Cl2CsCu2I (P2_1/m, #11), neutral native I interstitial, 24-atom cell, μi = μi(pure element)
functional: DFT (r2SCAN)
formation energy: 1.23 eV

As3Ga2In4P3 (P-4m2, #115), neutral antisite As on the In sublattice (site 1 of 2), 24-atom supercell
functional: DFT (r2SCAN)
average outward movement of the atoms coordinating the defect site: -0.011 angstrom
largest host-atom relaxation distance: 0.025 angstrom

CdHg2STe2 (Cmc2_1, #36)
functional: DFT-PBEsol
remark: without LO-TO splitting
highest optical phonon frequency at Γ: 267 cm^-1

Br3LiSn(010) surface (P2_1/m, #11), d_slab = 6.5 Å
functional: MS2
electron affinity χ: 3.65 eV

AuGa4Pd3Sr2 (P-4m2, #115), Ga-site Al (site 1 of 3), 1-in-16 replacement
functional: MACE-MPA-0 (machine-learned potential)
substitution energy E_sub: -0.07 eV

AgCa2O6Ru (R3, #146), neutral Ca vacancy (site 2 of 2), 40-atom supercell
functional: DFT (r2SCAN)
remark: doubtful: the run may have ended in a false, metastable or unconverged electronic or spin state
average outward movement of the atoms coordinating the defect site: 0.095 angstrom
largest host-atom relaxation distance: 0.121 angstrom

Rb2ZrCl4Br2 (C2/m), (010) surface, 3.6 Å film
functional: DFT-PBEsol
surface formation energy: 0.09 J/m2

CoAl7 (P2/m), Ga substituting for Al (site 2 of 5), 1 in 28
functional: DFT-PBEsol
substitution energy E_sub: -0.01 eV

AlGeSc(100) surface (P4/nmm, #129), d_slab = 11.6 Å
functional: DFT-PBEsol
workfunction: 3.89 eV

CSi6 (R3m, #160), C-site Al (site 1 of 2), 1-in-8 replacement
functional: r2SCAN+SOC
remark: doubtful: it includes the strain energy of another functional's geometry
substitution energy E_sub: -0.78 eV

HfNbZn2 (P4/mmm, #123), neutral Zn vacancy, 32-atom supercell
functional: DFT-PBEsol
density of states within about 0.4 eV of the Fermi energy: 0.706 states/eV per atom

HfTeH2 (R3m), (11-20) surface, 5.3 Å film
functional: DFT (r2SCAN)
theoretical band gap Eg: 1.07 eV

CrGaMn (Fmm2, #42)
functional: DFT (r2SCAN)
crystallographic density Dx: 8.301 g/cm³
mean NN distance: 2.415 angstrom
mean interatomic distance between manganese and its 8 nearest neighbouring atoms: 2.447 angstrom
mean interatomic distance between chromium and its 8 nearest neighbouring atoms: 2.459 angstrom

ClRb (R3m, #160), Rb-site Sr (site 1 of 2), 1-in-14 replacement
functional: DFT-PBEsol
remark: doubtful: the moment doesn't fit the electron count, so bands are partly filled on this k-mesh
net spin magnetic moment per cell: 0.749 μB
highest spin magnetic moment among all atomic sites: 0.014 μB

BaGaIrO6 (P312, #149), neutral interstitial H, 27-atom supercell
functional: vdW-DF2
density of states within about 0.4 eV of the Fermi energy: 0.550 states/eV per atom

Au5In (P4/mmm, #123), Au-site Ni (next to 9 Au and 1 In), 1-in-20 replacement
functional: hybrid DFT (HSE06)
density of states within about 0.4 eV of the Fermi energy: 0.291 states/eV per atom

Ba2LaRuS6 (Fm-3m)
functional: DFT-PBEsol
remark: not the ground state
average volume per atom: 25.2 Å³ per atom

CsK2O8P2Sc (P-3m1, #164), neutral interstitial H, 28-atom supercell
functional: DFT-PBEsol
remark: doubtful
net spin magnetic moment per cell: 0.122 μB
highest spin magnetic moment among all atomic sites: 0.332 μB

CuPt5W4(110) surface (P4/mmm, #123), d_slab = 7.7 Å
functional: HISS
density of states within about 0.2 eV of the Fermi energy: 0.485 states/eV per atom

Al4PtRu3 (Pmmm, #47), Al-site Ge (next to 6 Al, 2 Pt and 6 Ru), 1-in-16 replacement
functional: PET-OMAD-S (machine-learned potential)
substitution energy E_sub: 0.57 eV

IrO6Sc2(001) surface (P4_2/mnm, #136), d_slab = 14.0 Å
functional: DFT (r2SCAN)
mean NN distance: 1.942 angstrom
distance between the top and bottom atomic planes of the slab: 12.22 angstrom
shortest interatomic distance: 1.884 angstrom

K2TeCl4I2 (I4/mmm)
functional: DFT (r2SCAN)
strong-absorption onset (α = 10 μm⁻¹): 2.366 eV
589 nm reflectivity: 21.28 %
n at 589 nm: 2.713
k at 589 nm: 0.002
n at 193 nm: 1.204

Ba2ZnO3 (C2/c)
functional: DFT-PBEsol
conduction-band effective mass: 0.36 m₀

Cr4Fe (C2/m, #12)
functional: hybrid DFT (HSE06)
magnetic moment: 0.54 μ_B/atom

LuNaO2 (I4_1/amd, #141)
functional: B1WC
theoretical band gap Eg: 5.27 eV

Ag2AuF6Ga(010) surface (C2/m, #12), d_slab = 8.5 Å
functional: DFT-PBEsol
surface formation energy: 0.23 J/m2

AuCuLu2 (Pmc2_1, #26)
functional: DFT (r2SCAN)
cell parameter a: 4.506 angstrom
b-axis lattice constant: 5.396 angstrom
lattice parameter c: 6.968 angstrom
crystallographic density Dx: 11.97 g/cm³
mean NN distance: 2.825 angstrom
mean interatomic distance between gold and its 9 nearest neighbouring atoms: 2.904 angstrom

CoIrY2Zn (Imm2, #44)
functional: DFT-PBEsol
density of states within about 0.4 eV of the Fermi energy: 0.697 states/eV per atom

In2N4ScY(110) surface (P4mm, #99), d_slab = 7.0 Å
functional: PET-MAD-S 1.6+D3(BJ) (machine-learned potential)
surface formation energy: 1.26 J/m2

Ni3Ti5(110) surface (P4/mmm, #123), d_slab = 8.4 Å
functional: DFT (LDA)
remark: doubtful: it includes the strain energy of another functional's geometry
surface formation energy: 2.17 J/m2

Co3In2O8(110) surface (C2/m, #12), d_slab = 14.8 Å
functional: DFT (r2SCAN)
surface formation energy: 1.42 J/m2

CaNbB4, (11-20) film, about 8 Å thick, with Sr for the outermost Ca
functional: hybrid DFT (HSE06)
theoretical band gap Eg: 0.00 eV